{"compound": "MoO2Br2 on the (321) surface of molybdenum precovered with 16.2 boron atoms per nm²", "system": "supercell area of 1.11 nm²", "method": "rev-vdW-DF2", "remark": "it may split as it lands; the search may have missed a lower arrangement of the layer", "largest Mo-O bond length inside the adsorbate [Å]": 1.93}